{"formula": "In1 Sb2 Sc1", "sg": "Pm, no. 6", "case": "no spin", "xc": "r2SCAN+rVV10", "calculated band gap [eV]": 0.00}
{"formula": "Ge1 S1 Y2", "sg": "R-3m, no. 166", "xc": "r2SCAN+rVV10", "calculated band gap [eV]": 0.00}
{"formula": "Pb2 Pd1 Se1", "sg": "R-3m, no. 166", "xc": "HSE06 with spin-orbit coupling", "calculated band gap [eV]": 0.00}
{"formula": "Ga1 In1 S1", "sg": "P4/nmm, no. 129", "xc": "r2SCAN+rVV10", "calculated band gap [eV]": 0.00}
{"formula": "Fe4Nb18O51", "sg": "C2/m", "xc": "HSE06", "calculated band gap [eV]": 2.72}
{"formula": "Fe2O(PO4)", "sg": "I41md", "xc": "r2SCAN+U", "calculated band gap [eV]": 0.35}
{"formula": "Ba1 Mo1 S3", "sg": "Pnma, no. 62", "xc": "r²SCAN", "calculated band gap [eV]": 0.00}
{"formula": "Mn3N4", "sg": "P-3m1", "xc": "HSE06", "calculated band gap [eV]": 0.00}
{"formula": "MgPo", "sg": "F-43m", "xc": "HSE06", "calculated band gap [eV]": 1.88}
{"formula": "F11 In1 Li1 Mn2 Rb3", "sg": "P4/nmm, no. 129", "xc": "r2SCAN+U", "calculated band gap [eV]": 2.53}
{"formula": "Co1 F6 Zn1", "sg": "Fm-3m, no. 225", "xc": "r²SCAN", "calculated band gap [eV]": 0.32}
{"formula": "Ca1 Ga2 O5 Pt1", "sg": "P1, no. 1", "xc": "r²SCAN", "calculated band gap [eV]": 1.10}